Calculated properties

* Al at the bcc-Mo Σ17 (530)[001] symmetric tilt grain boundary, X_Mo substitutional at the GB, distance to GB plane 1.9 Å, one X atom per 0.87 nm²: r²SCAN (remark: this method missed its lab check) segregation energy from a substitutional site in bulk Mo (negative if bound) -0.09 eV
* interfacial Ge at coincident Mo(001)/TiN(001), solute substitution for Mo at a distance of 1.8 Å from the interface plane, one solute per 0.79 nm², 8:9 surface-cell coincidence, 45° rotation, strain on TiN -0.7% and -0.7%: r²SCAN (remark: not checked against measurements; an idealized interface, with no sites tried inside the TiN) segregation energy from a substitutional site in bulk Mo (negative if bound) -1.87 eV